Simulation summary

## luzonite Ga0.75Al0.25As, chromium substituting for gallium (Cr_Ga), ordered phase of the alloy
r²SCAN results
minimum Cr–As interatomic distance in charge state +1: 2.43 Å
off-centre displacement of the Cr atom at charge +1: 0.01 Å
minimum Cr–As interatomic distance in charge state 0: 2.45 Å
off-centre displacement of the Cr atom at charge 0: 0.13 Å
minimum Cr–As interatomic distance in charge state -1: 2.48 Å
off-centre displacement of the Cr atom at charge -1: 0.01 Å